DFT results

Calculations on free-standing 2H-MoS2 monolayer with Hf at the Mo site with r2SCAN+rVV10 (remark: not checked against measurements) yield a defect formation energy in the neutral charge state, with chemical potentials set by hcp Hf and bcc Mo of -0.37 eV.
With DFT-PBEsol, we obtain for copper (Fm-3m, No. 225) (isotropic in-plane tensile strain, (110) orientation, out-of-plane lattice spacing optimized) a true stress averaged over the two in-plane directions at ε_biax = 0.8% of 2.27 GPa, a true stress averaged over the two in-plane directions at ε_biax = 2% of 5.50 GPa, a true stress averaged over the two in-plane directions at ε_biax = 4% of 10.3 GPa and a true stress averaged over the two in-plane directions at ε_biax = 6% of 14.5 GPa.
With rev-vdW-DF2, we obtain for SiI4* on the Si-terminated hexagonal MoSi2(10-11) surface (remark: this method missed its lab check on binding energies) an adsorption free energy in the harmonic approximation at 200 °C and 10 Pa of 0.59 eV, an adsorption free energy in the harmonic approximation at 300 °C and 10 Pa of 0.85 eV and an adsorption free energy in the harmonic approximation at 400 °C and 10 Pa of 1.11 eV.
Calculations on an isolated pair of neutral Y and Hf atoms (lowest electronic state found, head-on collision, by centre-of-mass energy) with scalar-relativistic LDA (remark: not checked against measurements) yield a classical turning point at 300 eV of 0.931 Å, a classical turning point at 1000 eV of 0.691 Å and a classical turning point at 3000 eV of 0.512 Å.
With DFT-r2SCAN, we obtain for interstitial O in monoclinic hafnium oxide (P2_1/c, No. 14) (M_tot = 1 μ_B at q = +1, M_tot = 0 μ_B at q = 0) (remark: one vibration describes it poorly; from an extrapolated curve; such barriers missed their lab check, and real ones can be far lower) a non-radiative electron-capture barrier by Marcus theory, starting from charge state +1 of 1.70 eV.
Calculations on interstitial C at the asymmetric 40.5° grain boundary (5 -14 3)/(-5 -13 6) (Σ23) in bcc Mo (site ranked 69 of 82 from the most stable by a learned potential, 0.66 solute atoms per nm²) with LAK + Landauer transport (remark: the same calculation in r2SCAN missed its lab check on pure metals' clean boundaries) yield a RA_doped − RA_clean of 0.037 fΩ m², an ASR (area-specific resistance) of 1.01 fΩ m², a R̄ (incident from (5 -14 3) grain) of 54.7 %, a R̄ (incident from (-5 -13 6) grain) of 53.9 % and a Landauer conductance per unit cross-sectional area of 0.5360 ×10¹⁵ S/m².
With ωB97M-V//ωB97X-D3(BJ), we obtain for the gas-phase dissociative electron attachment e⁻ + Rh(NMe2)3 → Rh(NMe2)2 + NMe2⁻ (remark: not checked against measurements) a thermochemical threshold E_th(0 K) of 1.80 eV.
Calculations on the gas-phase dissociative ionization e⁻ + CuH(vtms) → Cu(vtms) + H⁺ + 2 e⁻ (vtms: vinyltrimethylsilane) with PBE0-D3(BJ)//ωB97X-D3(BJ) (remark: not checked against measurements) yield a thermochemical threshold E_th(0 K) of 17.04 eV.
Calculations on a surface Ga atom (bonded to 3 O, and to F of the adsorbate; 1.6 Å below the adsorbate-free surface's top heavy atom) beside reacted F2 (split into F (on Ga and Zn) and F (on Zn)) on bare non-crystalline InGaZnO4 (adsorption density 0.86 nm⁻²) with PBEsol ΔSCF on r2SCAN+rVV10 geometries (remark: its lab check passed, but had no case like this; one small patch, and a learned potential made the glass; other products may be lower) yield a gallium 2p3/2 core-electron binding energy shift (ΔCEBE) from the same level in the substrate of 0.05 eV.
Calculations on the etch step (*O)3HfF + HF(g) → (*O)2HfF2···*OH (HF adding across the Hf-O back bond; Hf in place of the reacting Si atom) on (101) surface of α-cristobalite SiO2 with a single-silanol density of 4.9 nm⁻² (1.63 nm² slab model) with transition-state theory on HSE06-D3(BJ)//r2SCAN+rVV10 (remark: r2SCAN+rVV10 missed its lab check on barriers; a lower path may exist) yield a log10(r/s⁻¹) for barrier crossing per vacant site from the gas at 1 Torr and 600 °C of 4.6, a log₁₀ of the surface reaction rate constant k (s⁻¹) from the adsorbed state at 25 °C of 6.7, a log₁₀ of the surface reaction rate constant k (s⁻¹) from the adsorbed state at 250 °C of 9.4 and a log₁₀ of the surface reaction rate constant k (s⁻¹) from the adsorbed state at 600 °C of 10.9.
With DFT-HSE06, we obtain for a H-for-O substitution in zircon (ZrSiO4) (remark: the carriers may be the host's own; a further charge may be stable; this method missed its lab check) an upper limit of the stable charge-state range of 1 e and a lowest thermodynamically stable charge state of -1 e.
Calculations on the wet-etch step in which NH3 in water breaks the Si-O bond of the SiO2 cluster model Si(OSiH3)F2-OSiH3 (plus 3 explicit H2O, etchant conc. 1 M, proceeding associatively) with PBE0-D3(BJ)/SMD//B3LYP-D4 (remark: this method missed its lab check; the change with temperature is unreliable) yield a lg(k/s⁻¹) per bond from Eyring theory at 80 °C and c(etchant) = 1 mol/L of 3.3.
Calculations on defective SrHfO3 (perovskite, 8 f.u. cell, 1 Sr vacancy + 1 O vacancy) (most favorable arrangement found, cell and ions relaxed, space group Pm, pseudo-cubic axes with a ≤ b ≤ c, monodomain fixed-strain response at 0 K) with DFT-PBEsol (remark: the same calculation in r2SCAN+rVV10 missed its lab check) yield an average total (electronic + ionic) dielectric constant of 26.1, a static κ along the a axis of 26.4, a static relative permittivity along the b axis of 25.3 and a static ε_r along c of 26.7.
Calculations on a self-supporting film (orientation (111), thickness 0.61 nm) of cobalt disilicide (Fm-3m, No. 225) (conduction along [10-1] at 300 K, slab of 6 atomic layers cleaved to leave Si 0.77 Å above the underlying Co plane on each face, ordered array of 8.2 H adatoms per nm² on the upper face) with PBEsol on rescaled r2SCAN geometries (remark: not checked against measurements) yield a ballistic-limit G/W (chemical potential shift Δμ = -0.2 eV) of 5.91 G₀/nm, a ballistic-limit G/W (chemical potential shift Δμ = -0.1 eV) of 5.12 G₀/nm, a ballistic-limit G/W (chemical potential shift Δμ = +0.1 eV) of 4.15 G₀/nm and a ballistic-limit G/W (chemical potential shift Δμ = +0.2 eV) of 4.03 G₀/nm.
Calculations on SnO2 (P42/mnm) with Cl on 1.56% of the O sites (8.6×10²⁰ cm⁻³) (periodic array of neutral dopants, at the undoped r2SCAN lattice, site symmetry mm2, no spin-orbit coupling) with HSE06 on r2SCAN geometries (remark: not checked against measurements; another form is close in energy, and other methods may prefer it) yield an E_F − E_CBM of 1.145 eV.
Calculations on a near-interface hydrogen interstitial in a-HfO2/ML-MoS2 (5.9 Å into the amorphous HfO2 from interface 2, bonded to 1 O at charge +1, bonded to 2 Hf at charge -1, Fermi level at the VBM of monolayer MoS2, against H2 molecules) with HISS (remark: one site in one model; not converged with the cell's size; not checked against measurements) yield a formation energy (q = +1) of -2.81 eV.
With r2SCAN+rVV10, we obtain for the reaction N-H* + N-SiH2I* → (N)2SiH2* + HI (later ligand exchange; following N-H* + SiH2I2 → N-SiH2I* + HI; the grafted Si is bonded to one NH of the surface) on β-phase Si3N4(0001) with surface group densities of 6.0 nm⁻² (NH2) and 6.0 nm⁻² (NH) (lateral cell area of 1.50 nm²) a bond distance of the new Si-N bond in the product state of 1.76 Å.
With DFT-r2SCAN, we obtain for a Ga atom (neighbours O at 1.87, 1.91, 1.96, 1.97 and 1.99 Å; nearest metal Ga at 2.87 Å; 6.83 Å from the defect) at an O vacancy holding two H (charge +1; as one H on metal and a hydroxyl; the missing O was bonded to 3 Ga; nearest metals Ga at 2.0 Å, Ga at 2.2 Å, Ga at 2.6 Å, Ga at 2.7 Å and Ga at 2.9 Å) in amorphous Ga2O3 (remark: a learned potential made the glass; this form is never the stable one in HSE06) an atomic s spin population ρ_s in the PAW sphere of 0.004 electrons, a p contribution to the atom's net spin in its projector augmented-wave (PAW) sphere of 0.002 electrons and a d contribution to the atomic spin moment inside the PAW sphere of 0.001 electrons.
With LC-ωPBE-D3(BJ)/SMD//B3LYP-D4, we obtain for Ge–H bond cleavage in the germanium cluster model GeH(GeH3)2-H by OH⁻ in aqueous solution (4 extra explicit H2O, [etchant] = 1 M, direct route, no adduct) (remark: this method missed its lab check) a relative Gibbs energy of the pre-reactive complex (25 °C, separated reactants as zero) of 28.1 kJ mol⁻¹, a Gibbs free energy of the intermediate (bond cleaved, new group on the central atom) relative to the separated reactants at 25 °C of 119.1 kJ mol⁻¹, a ΔG‡(TS2, H transfer) measured from the separated reactants at 25 °C of 123.8 kJ mol⁻¹ and a free energy of the product complex with respect to the isolated reactants at 25 °C of 23.7 kJ mol⁻¹.
With CCSD(T)//ωB97X-D3(BJ), we obtain for e + PdO → Pd+ + O- + e (ion-pair production, gas phase) (remark: not checked against measurements; includes a large, rough spin-orbit shift) a thermochemical threshold E_th(0 K) of 9.15 eV.
With unimolecular rate theory on ωB97M(2)//PBE0-D3(BJ), we obtain for gaseous Pt(CH3)3Cp (N2 bath gas at 100 Pa, reactant at 10 Pa) (remark: the same calculation in ωB97M-V missed its lab check on main-group rates; faster routes may be missing) a log10(k_max / s⁻¹) for total one-step unimolecular decomposition at 100 °C, with k_max an upper bound of -13.6, a log10(k_max / s⁻¹) for total one-step unimolecular decomposition at 200 °C, with k_max an upper bound of -6.9, a log10(k_max / s⁻¹) for total one-step unimolecular decomposition at 300 °C, with k_max an upper bound of -2.4, a log10(k_max / s⁻¹) for total one-step unimolecular decomposition at 400 °C, with k_max an upper bound of 0.7 and a temperature where the upper bound to the summed rate of one-step unimolecular decomposition pathways equals 0.01 s⁻¹ of 310 °C.
Calculations on the reaction SiHCl3(g) → SiCl3* + H* (dissociative adsorption) at neighbouring atoms of two dimers in one row (bare Ge and bare Ge) on unpassivated, adsorbate-free Si(001) surface, 2×1 (lateral cell area of 2.36 nm²) with transition-state theory on r2SCAN+rVV10 (remark: this method missed its lab check on barriers; a state with two lone dangling bonds may have a lower, spin-polarized form) yield a log10(rate/s⁻¹) per free site from the gas at 1 Torr, 400 °C of 0.7, a log10(rate/s⁻¹) per free site from the gas at 1 Torr, 600 °C of 0.9, a log10(rate/s⁻¹) per free site from the gas at 1 Torr, 800 °C of 1.0, a log10(rate/s⁻¹) per free site from the gas at 1 Torr, 1000 °C of 1.2, a log10 k (s⁻¹) for barrier crossing from the adsorbed state, 400 °C of 8.9 and a log10 k (s⁻¹) for barrier crossing from the adsorbed state, 600 °C of 9.5.
Calculations on a Zn atom (neighbours O at 1.98, 2.00 and 2.06 Å; H at 1.67 Å; nearest metal Zn at 2.88 Å; 1.67 Å from the defect) at an O vacancy holding one H (charge -1; as H on metal; the missing O was bonded to 1 Ga and 2 Zn; nearest metals Zn at 1.8 Å, Zn at 2.1 Å, Zn at 2.7 Å, Zn at 2.7 Å and Ga at 2.9 Å) in amorphous Ga-Zn oxide (Ga:Zn = 1:5) with HSE06 ΔSCF on r2SCAN geometries (remark: not checked against measurements; a learned potential made the glass; metals trap two of the electrons, and in HSE06 such forms are almost never as stable as charge +1; without the cell's charged background, about 0.2 eV higher per unit of positive charge) yield a ΔBE(Zn 2p) relative to the Zn mean in the defect-free film of -0.14 eV.
With ωB97M-V/SMD//B3LYP-D4 with no outer waters, we obtain for the aqueous conversion of [Sn(NH3)(H2O)5]²⁺ (distorted pentagonal pyramidal, singlet) to [Sn(NH3)(H2O)3]²⁺ (seesaw, singlet) (balanced with H2O(l)) (remark: not checked against measurements) a ΔG°(25 °C) of -6.6 kJ mol⁻¹.
With ωB97M-V/SMD//B3LYP-D4, we obtain for the aqueous cleavage of the Ga-P bond of GaCl2(H2O)-PH2 (a cluster model of GaP) by acid hydrolysis with H3O⁺ (3 further explicit waters, etchant at 1 mol/L, hydrolysis) (remark: this method missed its lab check; the metal has fewer neighbors than in many solids, so may react far more easily than its film; the metal may hold too few waters; ωB97M-V's barriers on metals are below measured ones) a contribution of the gas-phase electronic energy to Δ‡G at T = 25 °C of -20.6 kJ mol⁻¹, a continuum solvation contribution to ΔG‡ at 25 °C of 23.4 kJ mol⁻¹, a ΔZPE‡ at 25 °C of 0.5 kJ mol⁻¹, a thermal enthalpy component of the free energy barrier at 25 °C of -4.3 kJ mol⁻¹ and an entropy term (-TΔS) of the free energy barrier at 25 °C of 63.8 kJ mol⁻¹.
Calculations on ZrNiSi (Pnma, No. 62) (r²SCAN meta-GGA geometry, axes labelled c, a, b from longest to shortest) with r2SCAN + Boltzmann transport with a constant mean free path (remark: not checked against measurements) yield a three-axis average of the transverse orbital MR at a field-mean free path product of 100 T nm of 3.2 %, a three-axis average of the transverse orbital MR at a field-mean free path product of 1000 T nm of 110 %, an orbital LMR at B × MFP = 100 T nm (mean of three axes) of 1.0 % and an orbital LMR at B × MFP = 1000 T nm (mean of three axes) of 13 %.
With RPBE on rescaled rev-vdW-DF2 geometries, we obtain for a single Mg-for-Al substitution in the terminating Al plane of Al3Ti(110) (remark: the same calculation in rev-vdW-DF2 missed its lab check on pure metals) a substitution energy of Mg for Al relative to bulk Mg and bulk Al of 0.37 eV and a segregation energy E_seg with respect to the same type of site at a depth of 5.4 Å (negative if this site is favoured) of -0.72 eV.
Calculations on the 180° domain boundary on (10-10) in wurtzite Zn0.917Ca0.083O (inversion domain boundary of zigzag IDB* type, one randomly generated alloy arrangement with 216 sites) with r2SCAN+rVV10 yield an avg. Zn bond length, mid-domain of 1.971 Å, an avg. Ca bond length, mid-domain of 2.195 Å, an average length of the bonds formed by Zn at the domain boundary of 1.971 Å and an average length of the bonds formed by Ca at the domain boundary of 2.264 Å.
With r2SCAN with HSE06 band edges, we obtain for As in an interstitial position in 4H-silicon carbide (at the chemical-potential limit giving the lowest formation energy, Δμ(As) = 0 eV (elemental reference)) (remark: a lower state may be missing; an unsure finite-size correction; not checked against measurements) a charge-state +4 formation energy (E_F at the VB maximum) of 5.84 eV.
With harmonic transition-state theory on RPBE//rev-vdW-DF2, we obtain for the decomposition SiH3CH3* → SiH2CH3* + H* over Si-terminated PtSi(011), indexed with b < a < c (remark: the reactant is unbound in this method, so this means little) a log10(k_f/s⁻¹) at 200 °C of 7.7, a log10(k_f/s⁻¹) at 300 °C of 8.4 and a log10(k_f/s⁻¹) at 400 °C of 9.0.
Calculations on gaseous WH3 (name: tungsten trihydride) with binary-encounter-Bethe (BEB) theory on Hartree-Fock orbitals with an ωB97M-V threshold (remark: not checked against measurements; Hartree-Fock's electronic state may differ from DFT's) yield a ⟨σ_ion v⟩ for Maxwellian electrons at kT_e = 2 eV of 3e-16 m³/s, a ⟨σ_ion v⟩ for Maxwellian electrons at kT_e = 3 eV of 2.2e-15 m³/s, a ⟨σ_ion v⟩ for Maxwellian electrons at kT_e = 5 eV of 1.3e-14 m³/s and a ⟨σ_ion v⟩ for Maxwellian electrons at kT_e = 10 eV of 6e-14 m³/s.
Calculations on the band of the antisymmetric C-H stretch of CH3 bonded to Si (6 modes per cell) at the reacting site after the step O-H* + SiMe3(NMe2) → O-SiMe3* + HNMe2 on hydroxyl-terminated bixbyite In2O3(111) with 3.4 bridging OH groups per square nanometer (A_cell = 1.8 nm²) with r2SCAN+rVV10 (remark: noisy force constants; the product may have lower forms) yield a Cartesian interatomic force constant along the bond of 29.7 eV/Å².